Simulation summary

Bi2Te3 (R-3m, #166), two-dimensional (2D) nanosheet, 1 layer; r²SCAN+D4; ionization energy: 5.63 eV; vs expt.: Bi2Te3 (R-3m): ionisation energy = 5.3 eV (photoemission threshold)